monoclinic Cd5HgS3Se3 (Cm, no. 8), +2% biaxial strain in the (001) plane by DFT-PBEsol -> lattice parameter a 15.90 angstrom, lattice parameter b 4.311 angstrom, c-axis lattice parameter 9.814 angstrom, crystal density 5.622 g/cm³, average nearest-neighbor distance 2.569 angstrom, smallest first-neighbour distance of selenium 2.626 angstrom